r2SCAN gives Cu2MnFeS4 in Pm a maximum local magnetic moment of 3.87 μB, a spontaneous magnetization of 0.00 T, a magnitude of the spin polarization at the Fermi level of 0.0 % and an energy gain of the FM state over the most stable alternative spin configuration of -168 meV per magnetic atom.